Calculated properties

crystal	symmetry	system	lab value	theory	electron affinity (EA) [eV]
R-diniobium pentoxide (010)	-	7.6 Å film	Nb2O5 (phase not stated): electron affinity = 4.25 eV	DFT-r2SCAN	3.87
Sr2Sn intermetallic	Pnma, orthorhombic	(001) surface, 15.0 Å film	-	DFT-HSE06	2.23
ordered Hg0.4Zn0.6Te (11-20)	R3m, rhombohedral	8.8 Å film	-	DFT-PBEsol	3.90
copper germanium sulphide (Cu2GeS3)	Imm2, orthorhombic	(100) surface, 5.6 Å film	-	DFT-HSE06	5.03